First-principles data

| crystal | space group | functional | theoretical band gap [eV] |
|---|---|---|---|
| Ag2Cr2TiSe6 | P-31m | hybrid DFT (HSE06) | 0.81 |